{"compound": "CsAgO", "space_group": "I4/mmm", "system": "Ag-site Pb, site fraction 1/12", "method": "DFT (LDA)", "remark": "doubtful: it includes the strain energy of another functional's geometry", "substitution energy [eV]": 0.50}
{"compound": "ZnHg3SSeTe2", "space_group": "Fmm2", "method": "DFT-PBEsol", "formation energy [eV per atom]": -0.24}
{"compound": "MgAlGaO4", "space_group": "Imma", "method": "SevenNet-l3i5 (machine-learned potential)", "bulk modulus [GPa]": 171}
{"compound": "Ru2CuAl6", "space_group": "C2/m", "method": "BLYP", "density of states within about 0.2 eV of the Fermi level [states/eV per atom]": 0.203}
{"compound": "Cr3Si-type Ti3Pt", "system": "Ti-site Zn, site fraction 1/24", "method": "MACE-MPA-0 (machine-learned potential)", "substitution energy [eV]": 0.51}
{"compound": "V2Ir9Zn", "space_group": "P4/mmm", "system": "Zn-site Cu, site fraction 1/4", "method": "DFT-PBEsol", "density of states within about 0.4 eV of the Fermi level [states/eV per atom]": 0.778}
{"compound": "SrMn2Si2", "space_group": "Fmmm", "method": "DFT-PBEsol", "longitudinal speed of sound in a polycrystal [km/s]": 5.677, "transverse speed of sound in a polycrystal [km/s]": 3.480, "elastic Debye temperature [K]": 445.0}
{"compound": "TaMo3Si2Ge6", "space_group": "Pm", "method": "r²SCAN+SOC", "density of states within about 0.4 eV of the Fermi level [states/eV per atom]": 0.209}